Calculated properties

At the LDA level, a (11-20)-cut slab of BaSi2 (about 10 Å thick, with Sc for the outermost Ba) shows an E_vac − EF of 4.86 eV.

At the GGA-PBE level, neutral Si_Mn (next to 8 Mn) in D03 Mn3Si (32-atom cell) (remark: doubtful) shows a density of electronic states g(E) within roughly 0.4 eV on either side of the Fermi level of 0.790 states/eV per atom, an electron spin polarization in an energy window around EF of 78.65 %, a net spin magnetisation per cell of 5.223 μ_B and a largest single-site spin moment (m_max) of 2.527 μ_B.

According to r²SCAN, zinc-blende GaAs (F-43m) has an enthalpy of formation of -0.46 eV per atom. Experimentally, GaAs (F-43m) has a formation enthalpy of -71 kJ/mol, or -0.368 eV/atom (298 K).

According to SevenNet-0 (machine-learned potential), Cd_Al (6-fold site) in Pt2Al3 (P-3m1, no. 164) (1 in 18) has a ΔE_sub of 1.38 eV.

According to SevenNet-l3i5 (machine-learned potential), PbSiC2 (P63mc, no. 186) has an enthalpy of formation of 0.84 eV per atom.

At the PBE0@PBE level, a ZrSiC2(11-20) slab (P63mc, no. 186) (8.2 Å film) shows an EA of 2.05 eV.

At the HSE06@PBE level, a B3 AlSb(110) slab (19.8 Å film) shows a theoretical direct band gap of 1.873 eV. Experiment gives bulk AlSb (F-43m) a smallest direct gap of 2.21 eV (298 K).

At the r²SCAN level, Pb substituting for Ta (site 2 of 2) in Hf2Ta2NbC5 (Cm) (1 in 6) shows a density of electronic states g(E) within roughly 0.4 eV on either side of the Fermi level of 0.252 states/eV per atom.

At the GGA-PBEsol level, NaAg2In3S6 (C2/m, no. 12) shows a bulk modulus K of 69 GPa.

According to GGA-PBEsol, Sn4GeC3 (P-43m, no. 215) has an enthalpy of formation of 0.78 eV per atom.

At the GGA-PBEsol level, ordered Al0.75Ga0.25H3 (R-3m, no. 166) shows an enthalpy of formation of 0.04 eV per atom.

At the GGA-PBE level, neutral v_Ag in AgHf2Sb3 (P-4m2, no. 115) (24-atom cell) (remark: doubtful: the average over energy may be far from the value at the Fermi level itself, and can even change the other way) shows a density of electronic states g(E) within roughly 0.4 eV on either side of the Fermi level of 0.474 states/eV per atom.

At the r²SCAN level, a nanosheet of GeSb2STe3 (R3m, no. 160) (1 layer) shows a theoretical band gap Eg of 0.45 eV.

At the HSE06@PBE level, a nanosheet of CdPTe3 (R-3, no. 148) (2 layers) shows an EA of 4.21 eV.

According to PET-OMat-S (machine-learned potential), CdSnSb2 (P3m1, no. 156) has a V/N of 36.5 Å^3/atom.

At the GGA-PBEsol level, a CoCuAl2(100) slab (Pmn21, no. 31) (8.3 Å film) shows an average nearest-neighbor distance of 2.413 Å, a slab thickness between the outermost nuclei of 6.797 Å and a minimum interatomic distance of 2.341 Å.

According to MACE-MPA-0 (machine-learned potential), RbBiO3 (Pm-3m, no. 221) has a Hill shear modulus of 46.59 GPa, an aggregate Young's modulus Y (VRH) of 114.7 GPa, a C11 of 155.0 GPa, a C12 of 29.01 GPa, a C44 of 38.02 GPa and a Poisson's ratio (Voigt–Reuss–Hill average) of 0.231.

At the r²SCAN level, TaNbO5 (C2/m, no. 12) shows a length of lattice vector a of 7.681 Å, a unit cell dimension b of 7.720 Å, a c-axis lattice parameter of 6.823 Å, a D_calc of 6.064 g/cm³, an average nearest-neighbor distance of 1.928 Å and a β (conventional cell) of 106.7 degrees.

At the GGA-PBE level, the (001) surface of Ti2NbN3 (I4/mmm) (12.8 Å film) shows a density of electronic states g(E) within roughly 0.2 eV on either side of the Fermi level of 0.461 states/eV per atom.

At the GGA-PBEsol level, Ti_Ta in ordered Ta0.5Nb0.5Cr2 (F-43m, no. 216) (1 in 4) shows a density of electronic states g(E) within roughly 0.4 eV on either side of the Fermi level of 0.906 states/eV per atom.

According to HSE06@PBE, a (11-20)-cut slab of InN (about 7 Å thick, with Ga for the outermost In) has a theoretical direct band gap of 1.879 eV.

According to GGA-PBEsol, neutral Al_Ni in Ni2TiAl (Fm-3m, no. 225) (32-atom cell, from the pure elements) has an E_form of 0.93 eV.

According to GGA-PBEsol, the (010) surface of GeSiO4 (P21/c) (4.3 Å film) has a theoretical direct band gap of 3.210 eV.

At the GGA-PBEsol level, TiSnSi8C10 (R3m, no. 160) (remark: doubtful) shows a C44 of 85.53 GPa, a Poisson's ratio (Voigt–Reuss–Hill average) of 0.239, an aggregate compressional wave velocity VP of 9.898 km/s, an aggregate shear-wave velocity VS of 5.798 km/s and a θD from elastic constants of 857.8 K.

At the optB88-vdW level, neutral v_Ga in GaAlO3 (R3c, no. 161) (40-atom cell, from the pure elements) (remark: doubtful: it includes the strain energy of another functional's geometry) shows an E_form of 8.70 eV.

According to r²SCAN+D3(BJ), neutral v_Zr (site 2 of 3) in HfZr5N6 (C2/m, no. 12) (24-atom cell) has a density of electronic states g(E) within roughly 0.4 eV on either side of the Fermi level of 0.246 states/eV per atom.

At the PBE+D3(BJ) level, a nanosheet of Au2WS4 (P-42m, no. 111) (2 layers) shows a valence band maximum below the vacuum level of 5.06 eV.

At the GGA-PBEsol level, ThMn2Ge2 (I4/mmm, no. 139) shows a net spin moment of 0.76 μB per atom.

At the r²SCAN level, ordered Mg0.75Zn0.25O (Pm-3m, no. 221) shows a Hill shear modulus of 118.5 GPa, an aggregate Young's modulus Y (VRH) of 289.4 GPa, an alloy formation enthalpy from the Fm-3m parent compounds MgO and ZnO of -3.315 meV atom⁻¹, a Poisson's ratio (Voigt–Reuss–Hill average) of 0.221, an aggregate compressional wave velocity VP of 8.614 km/s and an aggregate shear-wave velocity VS of 5.154 km/s.

At the LDA level, the (100) surface of Hf3Ge2 (P4/mbm) (10.7 Å film) (remark: doubtful: it includes the strain energy of another functional's geometry) shows an E_surf of 2.50 J/m².

According to SevenNet-0 (machine-learned potential), ordered Sn0.375Si0.5Ge0.125 (R3, no. 146) has a Hill shear modulus of 14.84 GPa, an aggregate Young's modulus Y (VRH) of 40.75 GPa, a C11 of 69.22 GPa, a C12 of 40.86 GPa, a C13 of 45.73 GPa and a C33 of 80.50 GPa.

At the AM05 level, a GaSe(11-20) slab (P63/mmc, no. 194) (7.7 Å film) shows an EA of 4.07 eV. Measurements on GaSe (phase not stated) find an electron affinity of 3.35 eV.